First-principles data

Q: What does PBE give for the (110) surface of NiCu (Pm-3m) (8.0 Å film)?
A: The electron work function is 4.88 eV.

Q: What does LDA give for a sheet of GeSSe (P2/m) (thickness of 3 layers)?
A: The electron work function is 5.74 eV.

Task: estimate the r2SCAN result for a (001)-oriented pyrite-type nickel disulfide surface (slab thickness = 11.0 Å).
Answer: electron work function 5.00 eV

Q: What does PBE give for the (010) surface of W3Mo2 (Fmmm) (9.0 Å film)?
A: The electron work function is 4.75 eV.